| compound | case | theory | remark | decadic logarithm of the uptake rate ratio r(Mo(110))/r(SiO₂) at 150 °C | decadic logarithm of the uptake rate ratio r(Mo(110))/r(SiO₂) at 250 °C | decadic logarithm of the uptake rate ratio r(Mo(110))/r(SiO₂) at 350 °C |
|---|---|---|---|---|---|---|
| bare Mo(110) as against amorphous SiO₂ with 4.1 × 10¹⁴ OH/cm² | initial uptake of bis(cyclopentadienyl)cobalt with no inhibitor, partial pressure of the precursor: 10 Pa | transition-state theory on optB88-vdW//r2SCAN+rVV10 (no better than guessing on published processes) | r2SCAN+rVV10 missed its lab check on sticking probabilities; first steps on ideal surfaces, not a film's selectivity; one patch of a glass that a learned potential made; the slab has a lower form; this approach missed its lab check on selectivity; uptake on Mo(110) may be too high | 7.1 | 5.6 | 4.6 |